Simulation summary

1. monoclinic CuBa2Fe2N3 (C2/c): MACE-MPA-0 (machine-learned potential) heat of formation -0.41 eV atom⁻¹
2. NaBaHfNbO6 (F-43m): r2SCAN heat of formation -3.26 eV atom⁻¹
3. ZrMo2SiC4 (P3m1): r2SCAN heat of formation 0.02 eV atom⁻¹
4. hexagonal Mo2CrN (P6_3/mmc): SevenNet-0 (machine-learned potential) heat of formation -0.18 eV atom⁻¹
5. YRu3AlSb (P-6m2): PBEsol heat of formation -0.28 eV atom⁻¹
6. orthorhombic ordered Ta1.5Nb1.5W2Mo2 (Amm2), ordered Amm2 structure with 50% unlike-atom pairs: r2SCAN heat of formation -0.06 eV atom⁻¹
7. orthorhombic RhNiAgIn3 (Amm2): BEEF-vdW heat of formation -0.11 eV atom⁻¹
8. orthorhombic LuCo (Cmcm): SCAN (remark: doubtful: it includes the strain energy of another functional's geometry) heat of formation -0.17 eV atom⁻¹
9. orthorhombic Cd2GeSe4 (Ama2): LAK (remark: doubtful: it includes the strain energy of another functional's geometry) heat of formation -0.48 eV atom⁻¹
10. orthorhombic KGaOSe (Pmm2): r2SCAN+D4 (remark: doubtful: it includes the strain energy of another functional's geometry) heat of formation -1.29 eV atom⁻¹
11. monoclinic Mo3SSe5 (Cm): PET-OMat-S (machine-learned potential) (remark: doubtful: it includes the strain energy of another functional's geometry) heat of formation -0.70 eV atom⁻¹
12. cubic PbHfS3 (Pm-3m): PBEsol heat of formation -0.94 eV atom⁻¹
13. hexagonal Y8Ni (P-62m): HSE06 (remark: doubtful: it includes the strain energy of another functional's geometry) heat of formation -0.08 eV atom⁻¹
14. BaPbO2 (P4/mmm): OFR2 heat of formation -1.86 eV atom⁻¹
15. MgBi2O6 (P-31m): HSE06 heat of formation -1.13 eV atom⁻¹
16. monoclinic Lu4Co2Sn5 (C2/m): r2SCAN heat of formation -0.49 eV atom⁻¹
17. rhombohedral Ni5CuIn2 (R-3m): PBEsol heat of formation -0.05 eV atom⁻¹
18. orthorhombic CrMoB2 (Amm2): RPA@PBEsol (remark: doubtful: it includes the strain energy of another functional's geometry) heat of formation -0.48 eV atom⁻¹
19. monoclinic Ni7Li3 (C2/m): r2SCAN (remark: doubtful: it includes the strain energy of another functional's geometry) heat of formation 0.09 eV atom⁻¹
20. Y2TaNbO8 (P2): PBEsol heat of formation -3.34 eV atom⁻¹
21. tetragonal ZrPt5Co2 (I4/mmm), in the ferromagnetic phase: PBEsol heat of formation -0.50 eV atom⁻¹
22. CdSnSeTe (Amm2): SOGGA11 (remark: doubtful: it includes the strain energy of another functional's geometry) heat of formation -0.31 eV atom⁻¹
23. cubic LiYbRhSb (F-43m): r2SCAN+rVV10 heat of formation -0.79 eV atom⁻¹
24. tetragonal Ca3Sn2O7 (I4/mmm): OFR2 heat of formation -2.33 eV atom⁻¹
25. monoclinic ZrPd3Ge4 (Pm): MACE-MPA-0 (machine-learned potential) (remark: doubtful: it relaxed to a cell whose proportions differ from the given one's by over 8%) heat of formation -0.43 eV atom⁻¹
26. tetragonal RhPdNi2Ge2 (P4mm): PBEsol heat of formation -0.49 eV atom⁻¹
27. InAl4AsPSb3 (P1), P1 order with 60% unlike pairs: PET-OMAD-S+D3(BJ) (machine-learned potential) heat of formation -0.14 eV atom⁻¹
28. CsKNa2Zn4P4 (I4mm): WC (remark: doubtful: it includes the strain energy of another functional's geometry) heat of formation -0.43 eV atom⁻¹
29. monoclinic Ge5Se7 (C2/m): PET-OMat-S (machine-learned potential) (remark: doubtful: it relaxed to a cell whose proportions differ from the given one's by over 8%) heat of formation -0.17 eV atom⁻¹
30. rhombohedral BaScAl2O6 (R-3): MACE-MPA-0 (machine-learned potential) heat of formation -3.00 eV atom⁻¹
31. tetragonal Y3RhZn2 (P4/mmm): HSE06 (remark: doubtful: it includes the strain energy of another functional's geometry) heat of formation -0.62 eV atom⁻¹
32. tetragonal ordered MnAl0.5Ga0.5 (P4/mmm): HSE06 (remark: doubtful) heat of formation -0.12 eV atom⁻¹